Simulation summary

Formula  Theory  Remark  n at 1550 nm
non-crystalline GeAsSe (atomic ratio Ge:As:Se = 8:10:82)  r2SCAN with HSE06's shift  a learned potential made the glass  2.621
amorphous Ge40Si27Se33  r2SCAN with HSE06's shift  a learned potential made the glass  3.589
non-crystalline GeTeSe (atomic ratio Ge:Te:Se = 39:33:28)  r2SCAN with HSE06's shift  a learned potential made the glass  3.713
non-crystalline SnSbTe (atomic ratio Sn:Sb:Te = 12:52:36)  r2SCAN with HSE06's shift  a learned potential made the glass  6.205
non-crystalline InSe (atomic ratio In:Se = 6:94)  r2SCAN with HSE06's shift  a learned potential made the glass  2.732
non-crystalline InSiAsS (atomic ratio In:Si:As:S = 10:13:6:71)  r2SCAN with HSE06's shift  a learned potential made the glass  2.123
amorphous Ge47As15Te38  r2SCAN with HSE06's shift  a learned potential made the glass  4.766
amorphous Ge38Se34Te28  r2SCAN with HSE06's shift  a learned potential made the glass  3.570
amorphous Ge6S57Se37  r2SCAN with HSE06's shift  a learned potential made the glass  2.262
amorphous Ge35Sb8Se57  r2SCAN with HSE06's shift  a learned potential made the glass  3.027
non-crystalline SiTe (atomic ratio Si:Te = 34:66)  r2SCAN with HSE06's shift  a learned potential made the glass  2.931
non-crystalline GeSbSe (atomic ratio Ge:Sb:Se = 11:30:59)  r2SCAN with HSE06's shift  a learned potential made the glass  3.080
non-crystalline GeAsSe (atomic ratio Ge:As:Se = 22:42:36)  r2SCAN with HSE06's shift  a learned potential made the glass  3.355
non-crystalline InGeTe (atomic ratio In:Ge:Te = 14:22:64)  r2SCAN with HSE06's shift  a learned potential made the glass  4.270
non-crystalline AsTe (atomic ratio As:Te = 19:81)  r2SCAN with HSE06's shift  a learned potential made the glass  4.679
non-crystalline AsTeSe (atomic ratio As:Te:Se = 23:36:41)  r2SCAN with HSE06's shift  a learned potential made the glass  3.726
non-crystalline GeSiTeSe (atomic ratio Ge:Si:Te:Se = 22:14:12:52)  r2SCAN with HSE06's shift  a learned potential made the glass  2.624
non-crystalline AgGeSiSe (atomic ratio Ag:Ge:Si:Se = 12:26:25:37)  r2SCAN with HSE06's shift  a learned potential made the glass  4.011
non-crystalline GeAsTe (atomic ratio Ge:As:Te = 9:31:60)  r2SCAN with HSE06's shift  a learned potential made the glass  4.338
non-crystalline GeSiAsTe (atomic ratio Ge:Si:As:Te = 30:29:10:31)  r2SCAN with HSE06's shift  a learned potential made the glass  4.250
non-crystalline GeTeSeS (atomic ratio Ge:Te:Se:S = 27:26:26:21)  r2SCAN with HSE06's shift  a learned potential made the glass  2.743
non-crystalline GeSeS (atomic ratio Ge:Se:S = 22:63:15)  r2SCAN with HSE06's shift  a learned potential made the glass  2.345
non-crystalline GeSe (atomic ratio Ge:Se = 37:63)  r2SCAN with HSE06's shift  a learned potential made the glass  2.661
non-crystalline GeSbSeS (atomic ratio Ge:Sb:Se:S = 29:27:16:28)  r2SCAN with HSE06's shift  a learned potential made the glass  3.870